Calculated properties

When intermetallic RhPt2 in P-3m1 is calculated with DFT (PBEsol), the stiffness matrix element C13 is 209.4 GPa, the stiffness matrix element C33 is 454.0 GPa, the stiffness matrix element C44 is 101.3 GPa, the Poisson's ratio from the Hill-averaged bulk and shear moduli is 0.342, the longitudinal wave velocity of the polycrystalline aggregate is 4.781 km/s and the v_t (polycrystal) is 2.344 km/s.
When Mg2HgZnSe4 in R3m is calculated with DFT (PBEsol), the stiffness matrix element C13 is 35.80 GPa, the stiffness matrix element C33 is 84.75 GPa, the stiffness matrix element C44 is 13.52 GPa, the Poisson's ratio from the Hill-averaged bulk and shear moduli is 0.358, the longitudinal wave velocity of the polycrystalline aggregate is 3.796 km/s and the v_t (polycrystal) is 1.787 km/s.
When the potassium iridium selenide KIrSe2 in R3m is calculated with DFT (PBEsol), the stiffness matrix element C13 is 34.89 GPa, the stiffness matrix element C33 is 75.02 GPa, the stiffness matrix element C44 is 24.82 GPa, the Poisson's ratio from the Hill-averaged bulk and shear moduli is 0.278, the longitudinal wave velocity of the polycrystalline aggregate is 3.826 km/s and the v_t (polycrystal) is 2.121 km/s.
We ran rVV10 on the mercury tin sulfide HgSnS2 in P63mc and found that its stiffness matrix element C13 is 19.23 GPa, its stiffness matrix element C33 is 79.99 GPa, its stiffness matrix element C44 is 5.02 GPa and its Poisson's ratio from the Hill-averaged bulk and shear moduli is 0.390.